[PBEsol on HSE06 geometries] quartz (SiO2) in P3_221, No. 154, defect pair of a B substitutional on Si and Na at an interstitial site (B_{Si}–Na_{i}), q = +1, S = 1/2, approximately C1 symmetry (remark: not fully relaxed): integrated spin density summed over all B sites = 0.00 electrons, integrated spin density summed over all Na sites = 0.00 electrons, integrated spin density summed over all O sites = 1.01 electrons, integrated spin density summed over all Si sites = -0.01 electrons
[DD-PBE0 on HSE06 geometries] cubic BN, defect pair of an O substitutional on N and a vacant B site (O_{N}–Va_{B}), q = 0, S = 1, approx. C3v: integrated spin density summed over all B sites = -0.03 electrons, integrated spin density summed over all N sites = 2.02 electrons, integrated spin density summed over all O sites = 0.00 electrons